1. Mg2Ni3Ga (R-3m), +3% uniaxial strain along [1-100]: PBEsol lattice constant a 5.062 Å, lattice constant c 11.30 Å, density 5.964 g/cm³, mean distance to the nearest neighbour 2.503 Å, shortest distance from Ni to its first shell of neighbours 2.372 Å, longest distance from Ni to its first shell of neighbours 2.909 Å
2. 2H-BaCoO3 (P63/mmc): PBEsol calculated band gap 0.0 eV